Formula & Symmetry & System & Functional & Isotropic ¹³C hyperfine coupling a [MHz] & Axial ¹³C hyperfine coupling b (A∥ = a + 2b) [MHz] & Net spin on the atom (in its Voronoi cell) [electrons] \\
\hline
4H-SiC & P63mc & Ga on Si's site next to Si on C's site, 4H polytype, charge 0, spin 1/2, on the hexagonal site of Si and the quasi-cubic site of C, about Cs symmetry, nucleus: C with 4 Si at 1.86 to 1.89 Å, 6.19 Å from the atom with the most spin, mean of 2 alike & DD-PBE0 on HSE06 geometries & 6.08 & 3.30 & 0.028 \\
diamond (C) & - & complex of substitutional Mg and a C self-interstitial (Mg$_\text{C}$–C$_\text{i}$), charge -1, spin 1/2, about Cs symmetry, nucleus: C with 4 C at 1.46 to 1.59 Å, 2.22 Å from the atom with the most spin, mean of 2 alike & DD-PBE0 on HSE06 geometries & 63.3 & 5.67 & 0.042 \\